First-principles data

trigonal Pb2AlCo2 in P-3m1, (10-10) facet, 10.4 Å slab by RPBE (remark: doubtful: it includes the strain energy of another functional's geometry) -> surface formation energy 1.28 J/m²
trigonal GaSc2N3 in P-3m1, neutral N vacancy (V_N) (next to 6 Sc), -0.5% biaxial strain in the (0001) plane (cubic {111}), 24-atom supercell by DFT-PBE -> calculated largest gap near EF 0.284 eV, calculated E_LUMO − E_HOMO 0.000 eV
trigonal AlScIn4As5N in P3m1 by DFT-PBEsol -> mixing energy relative to In4ScAlN6 and In4ScAlAs6 in the P3m1 structure 104.9 meV/atom
PbCdTe2 in R-3m, (11-20) surface, 6.7 Å film by DFT-PBE -> IP 4.62 eV
Cd3InGaSnO8 in Cm by DFT (LDA) -> average volume per atom 13.1 Å³ per atom
Ta2C, (10-10)-oriented film, t ≈ 8 Å, outermost Ta atoms replaced with Nb by DFT-PBE -> electronic density of states near the Fermi level (within about 0.2 eV) 0.776 states/eV per atom
zinc blende BeTe, (110) facet, 11.9 Å slab by DFT-PBE (remark: doubtful: it includes the strain energy of another functional's geometry) -> surface formation energy 0.41 J/m²
monoclinic V2NbTaP4 in Cm by SevenNet-l3i5 (machine-learned potential) -> Voigt–Reuss–Hill shear modulus 78.23 GPa, Hill-averaged Young's modulus 202.8 GPa, Γ-point frequency of the computational cell's topmost phonon branch 380.1 1/cm, mixing energy relative to TaNb3P4 and TaV3P4 in the Cm structure 47.49 meV/atom
SnGe4SiN8 in Pm by PET-OMAD-S (machine-learned potential) -> incompressibility 141 GPa
Ta2VN3 in P-62m, (10-11) surface, 7.2 Å film by DFT-PBE -> WF 3.88 eV
MoCoSi in F-43m, (110) surface, 7.8 Å film by DFT-PBE -> magnetic moment 0.00 μB/atom
C, substitutional F (F_C) in a sheet, +3.2% in-plane biaxial strain, 1 in 32 substituted by DFT-PBEsol (remark: doubtful) -> WF 4.75 eV
Li3Al2 in R-3m, (0001) surface, 4.7 Å film by PBE+D3(BJ) -> WF 2.79 eV
trigonal BaCd2SbBi in P3m1 by DFT-PBE -> average volume per atom 34.6 Å³ per atom
orthorhombic ordered NiGe0.5Si0.5 in Pmc21, (010) facet, 5.6 Å slab by optB86b-vdW -> electronic density of states near the Fermi level (within about 0.2 eV) 0.613 states/eV per atom
pyrite-type RuS2 in Pa-3 by DFT (LDA) -> calculated largest gap near EF 0.671 eV, calculated E_LUMO − E_HOMO 0.671 eV; vs experiment: band gap = 1.3 eV (indirect)